Task: estimate the rev-vdW-DF2 result for P substituting for Se (site 1 of 4) in GeSb4Se7 [P-3m1] (1 in 21).
Answer: calculated energy gap between occupied and unoccupied states 0.000 eV

Task: estimate the r2SCAN result for Nb₂TaVGe₄Sb₄ [I4mm].
Answer: near-Fermi-level density of states (DOS, window half-width ≈ 0.4 eV) 0.268 states/eV per atom and alloy formation enthalpy from the P4mm parent compounds NbVGe₂Sb₂ and NbTaGe₂Sb₂ 5.146 meV/atom

Task: estimate the DD-r2SCANH+SOC result for Mg₂GaPN₄ [Pmn2₁].
Answer: calculated bandgap 4.96 eV

Q: What does r2SCAN give for a (110) surface slab of MgPdAuZn (thickness t ≈ 13 Å)?
A: The work function φ is 4.38 eV.

Task: estimate the r2SCAN+rVV10 result for Na₂AuCoO₄ [Amm2] (remark: not the ground state).
Answer: calculated bandgap 1.15 eV

Task: estimate the r2SCAN result for the (100) surface of NpAs2 [P4/nmm] (3.9 Å film) (remark: doubtful: it includes the strain energy of another functional's geometry).
Answer: surface energy 1.09 J m⁻²

Q: What does MACE-MPA-0 (machine-learned potential) give for Cu substituting for Si in CsCl-type CoSi [Pm-3m] (1 in 16)?
A: The substitution energy E_sub is -0.32 eV.

Q: What does rev-vdW-DF2 give for Sn substituting for Ga in ordered In₀.₇₅Ga₀.₂₅Se [Pmm2] (1-in-4 replacement) (remark: doubtful)?
A: The substitution energy E_sub is 0.92 eV.

Task: estimate the SCAN+rVV10 result for a neutral missing Sn atom (4-fold site) in Sn₂Ge₃SiN₈ [R3m] (periodic cell with 28 atoms).
Answer: total spin moment ms of the cell 4.001 Bohr magnetons and largest atomic spin magnetic moment 0.604 Bohr magnetons

Q: What does HSE06 give for the V₂FePt₆ (10-10) surface [P-62m] (6.4 Å slab) (remark: not the ground state)?
A: The near-Fermi-level density of states (DOS, window half-width ≈ 0.2 eV) is 0.432 states/eV per atom, the spin polarization near the Fermi level is 0.13 % and the largest atomic spin magnetic moment is 3.678 Bohr magnetons.

Q: What does r2SCAN give for Ti₄AuC₂Sb [P-6m2]?
A: The near-Fermi-level density of states (DOS, window half-width ≈ 0.2 eV) is 0.578 states/eV per atom.

Task: estimate the r2SCAN+rVV10 result for Sn₄S₃Se₃Te₂ [Pm].
Answer: V/N 26.6 Å³/atom

Q: What does GAM give for the AgCu₂Al (110) surface [P4mm] (10.9 Å slab) (remark: doubtful: it includes the strain energy of another functional's geometry)?
A: The surface energy is 1.25 J m⁻².

Task: estimate the r2SCAN result for a (110) surface slab of PtSi (around 8 angstroms thick, outermost silicon swapped out for aluminum).
Answer: work function φ 4.45 eV

Task: estimate the mTASK result for Ba substituting for Sr in SrSiO3 [Pm-3m] (1 in 8).
Answer: calculated largest eigenvalue gap in the neighborhood of the Fermi level 5.193 eV and calculated energy gap between occupied and unoccupied states 5.193 eV

Task: estimate the HSE06 result for SrHgO₂ [R-3m].
Answer: calculated bandgap 3.89 eV